Ni₉In₃C (P4/mmm); vdW-DF-cx; density of electronic states g(E) within roughly 0.4 eV on either side of the Fermi level 0.782 states/eV per atom
ordered Ta₀.₅Nb₀.₅C (Pmm2); GGA-PBE; density of electronic states g(E) within roughly 0.4 eV on either side of the Fermi level 0.765 states/eV per atom; relative energy vs. the P6̄m2 ordering with 25% heteroatomic pairs 0.373 meV per atom